DFT results

formula  symmetry  method  remark  Pugh ratio (K/G)  longitudinal sound velocity vL [km s⁻¹]  transverse speed of sound [km s⁻¹]  average speed of sound [km s⁻¹]  θ_Debye [K]  κph,min [W m-1 K-1]
V4MoPt5  P4/mmm  r2SCAN meta-GGA  metallic, and in good metals electrons carry most of the heat  1.55  5.19  3.06  3.39  414  1.1
La8Ge5Sb  I-4  r2SCAN meta-GGA  metallic, and in good metals electrons carry most of the heat  1.82  3.81  2.14  2.38  228  0.46
Li3Sc(BO3)2  P21/c  r2SCAN meta-GGA  -  1.84  8.03  4.51  5.02  703  2.1
Y2Pt3AgGa4  P-4m2  r2SCAN meta-GGA  metallic, and in good metals electrons carry most of the heat  4.35  4.04  1.70  1.92  215  0.59
C14H12N2O6Zn  C2/c  r2SCAN+rVV10  -  2.96  4.72  2.28  2.56  364  1.2
C11H12N2OS  P-1  r2SCAN+rVV10  -  2.00  3.78  2.07  2.31  330  1.0
CsYCdBr6  P312  r2SCAN+rVV10  -  3.01  2.32  1.11  1.25  109  0.22
C9H17NO6  P2_1  r2SCAN+rVV10  -  2.50  4.64  2.37  2.65  401  1.3
Ba3Ge4Si2  C2/m  r2SCAN meta-GGA  metallic, and in good metals electrons carry most of the heat  1.54  4.04  2.38  2.64  259  0.53
Hf2Ni3P3  Pnma  r2SCAN meta-GGA  metallic, and in good metals electrons carry most of the heat  1.96  5.79  3.19  3.56  443  1.2
Na2Cu(NO3)4  P2_1/c  r2SCAN meta-GGA  -  2.13  4.00  2.15  2.40  307  0.85
Fe5GeB2  I4/mcm  r2SCAN meta-GGA  metallic, and in good metals electrons carry most of the heat  1.72  6.79  3.89  4.32  591  1.7